DFT results

According to r2SCAN, MgGaAl4 (space group Cmmm) has a reflectance (450 nm) of 89 %, a reflectance (550 nm) of 87 %, a reflectance (633 nm) of 85 % and a reflectance (650 nm) of 84 %.

At the r2SCAN level, Ti4PN2 (space group Cmcm) shows a reflectance (450 nm) of 51 %, a reflectance (550 nm) of 58 %, a reflectance (633 nm) of 60 % and a reflectance (650 nm) of 60 %.

At the r2SCAN level, Ti2MnFe (space group P4/mmm) shows a reflectance (450 nm) of 47 %, a reflectance (550 nm) of 46 %, a reflectance (633 nm) of 47 % and a reflectance (650 nm) of 47 %.

At the r2SCAN level, Hf6CoSn2 (space group P-62m) shows a reflectance (450 nm) of 45 %, a reflectance (550 nm) of 50 %, a reflectance (633 nm) of 51 % and a reflectance (650 nm) of 51 %.

According to r2SCAN, Ir3ZrSc2 (space group P4/mmm) has a reflectance (450 nm) of 39 %, a reflectance (550 nm) of 50 %, a reflectance (633 nm) of 59 % and a reflectance (650 nm) of 61 %.

According to r2SCAN, α-elemental thallium has a reflectance (450 nm) of 82 %, a reflectance (550 nm) of 77 %, a reflectance (633 nm) of 78 % and a reflectance (650 nm) of 78 %.

At the r2SCAN level, Cu2TlTe2 (space group I4/mmm) shows a reflectance (450 nm) of 44 %, a reflectance (550 nm) of 35 %, a reflectance (633 nm) of 28 % and a reflectance (650 nm) of 26 %.

According to r2SCAN, Cu2Ni2Mg7 (space group C2/m) has a reflectance (450 nm) of 69 %, a reflectance (550 nm) of 73 %, a reflectance (633 nm) of 72 % and a reflectance (650 nm) of 72 %.

According to r2SCAN, Ag3Al (space group Imm2) has a reflectance (450 nm) of 65 %, a reflectance (550 nm) of 61 %, a reflectance (633 nm) of 75 % and a reflectance (650 nm) of 76 %.

At the r2SCAN level, RuBaN3 (space group Cmcm) shows a reflectance (450 nm) of 44 %, a reflectance (550 nm) of 51 %, a reflectance (633 nm) of 55 % and a reflectance (650 nm) of 55 %.

According to r2SCAN, Sr2Pt4Ga3Sn (space group P-4m2) has a reflectance (450 nm) of 55 %, a reflectance (550 nm) of 64 %, a reflectance (633 nm) of 65 % and a reflectance (650 nm) of 64 %.

At the r2SCAN+rVV10 level, Hg2InCl (space group Cmcm) shows a reflectance (450 nm) of 59 %, a reflectance (550 nm) of 57 %, a reflectance (633 nm) of 51 % and a reflectance (650 nm) of 49 %.

According to r2SCAN+rVV10, Pd2BaSb (space group Pmmn) has a reflectance (450 nm) of 36 %, a reflectance (550 nm) of 44 %, a reflectance (633 nm) of 42 % and a reflectance (650 nm) of 42 %.

At the r2SCAN level, La3YAl8 (space group P3m1) shows a reflectance (450 nm) of 63 %, a reflectance (550 nm) of 61 %, a reflectance (633 nm) of 62 % and a reflectance (650 nm) of 61 %.

At the r2SCAN level, GaZn2Ag2Mg4 (space group P-1) shows a reflectance (450 nm) of 78 %, a reflectance (550 nm) of 77 %, a reflectance (633 nm) of 78 % and a reflectance (650 nm) of 78 %.

At the r2SCAN level, In6IrCa (space group P4/mmm) shows a reflectance (450 nm) of 62 %, a reflectance (550 nm) of 59 %, a reflectance (633 nm) of 55 % and a reflectance (650 nm) of 54 %.